With DFT (LDA), we obtain for ZrTaF6 [Fm-3m, cubic] a softest optical mode frequency at q = 0 (negative if unstable) of 79.11 cm⁻¹.